- splitting of surface-bound C2H4 into 2 surface-bound CH2 fragments on aluminum-terminated NiAl(100): RPBE//rev-vdW-DF2 (remark: not checked against measurements) reaction energy with each species adsorbed separately -0.38 eV
- reaction Zr(CH3O)(MeCp)* → Zr(MeCp)* + CH3O* on Al-terminated D023-ZrAl3(110): optB88-vdW//rev-vdW-DF2 (remark: this method puts whole depositions too far uphill) reaction energy with each species adsorbed separately -0.08 eV
- α-cristobalite SiO2(101) slab with 4.9 single Si–OH groups per square nanometer of surface, reaction O-SiH2(NHtBu)* + MeOH → O-SiH2(OMe)* + tBuNH2 (co-reactant's ligand exchange; following O-H* + SiH2(NHtBu)2 → O-SiH2(NHtBu)* + tBuNH2; the grafted Si is bonded to one O of the surface), 1.63 nm² supercell: rev-vdW-DF2//r²SCAN+rVV10 (remark: not checked against measurements; the by-product is still bonded) E(adsorbed products before desorption) − E(separated reactants) -0.33 eV, desorption energy of the gas-phase product 0.22 eV
- dissociation of adsorbed H2 into 2 adsorbed H on Al/Rh-terminated RhAl(110) precovered with H at 13.8 atoms/nm², surface cell area 1.01 nm²: r²SCAN+rVV10//rev-vdW-DF2 (remark: not checked against measurements) reaction energy with each species adsorbed separately -0.28 eV
- the reaction Si3H8* → SiH3SiH2* + SiH3* on Ni/Si-terminated NiSi(111) precovered with 1.7 CH2CHCH2 per nm², 1.16 nm² cell: r²SCAN+rVV10//rev-vdW-DF2 (remark: not checked against measurements) reaction energy with each species adsorbed separately -1.65 eV
- cyclo[CH(SiCl)CHCHCHCH](ads) → C5H5(ads) + SiCl(ads) over Si-terminated Mo5Si3 (110): rev-vdW-DF2 (remark: not checked against measurements) reaction energy with each species adsorbed separately 0.34 eV
- the reaction AlH(CH3)2Cl* + RuCl(CO)3* → Al(CH3)2Cl* + RuHCl(CO)3* on Al/Ru-terminated RuAl(110): RPBE//rev-vdW-DF2 (remark: this method puts whole depositions too far uphill) reaction energy with each species adsorbed separately -0.06 eV
- the reaction C2H5* + O* → C2H4* + OH* on Rh(100): RPBE//rev-vdW-DF2 (remark: not checked against measurements) reaction energy with each species adsorbed separately -0.48 eV